NbTiSi (space group I4mm) was studied in r²SCAN+SOC (remark: doubtful: it includes the strain energy of another functional's geometry), where its enthalpy of formation equals -0.46 eV per atom.
Within LDA, SnNb2SSe5 (space group P3m1) is found to have an enthalpy of formation of -0.71 eV per atom.
Within LAK, barium zincate (space group P3121) (remark: doubtful: it includes the strain energy of another functional's geometry) is found to have an enthalpy of formation of -2.34 eV per atom.
MgSnO3 (space group R32) was studied in HSE06, where its enthalpy of formation equals -2.16 eV per atom.